Formula, Space group, Case, Theory, Energy relative to the unstrained cell [meV/atom], "Mean in-plane stress, positive in tension [GPa]"
Y₂C₃N₆, "C2/m, No. 12", -1.5% biaxial strain in the (001) plane, LDA, 3.270, -2.969